DFT results

DFT-HSE06 gives substitutional Zr on the Al site in α-Al2O3 (charge -1, spin 1, about C3 symmetry, nucleus: Al with 6 O at 1.82 to 2.01 Å, 3.45 Å from the atom with the most spin, mean of 3 alike) a ²⁷Al C_Q of -8.11 MHz, an EFG asymmetry parameter η of 0.21, a net spin within the atom's Voronoi cell of 0.004 electrons, a s contribution to the site's PAW-sphere spin magnetisation of 0.002 electrons, a l = 1 component of the spin population in the atom's PAW sphere of 0.001 electrons and an atomic d spin population ρ_d (PAW sphere) of 0.001 electrons.